DFT results

Compound & Functional & Remark & Static dielectric constant ε0 \\
\hline
amorphous titanium gallium tantalum oxide (Ga/(Ti+Ga+Ta) = 0.23, Ta/(Ti+Ga+Ta) = 0.08) & r2SCAN & a learned potential made the glass & 25.4 \\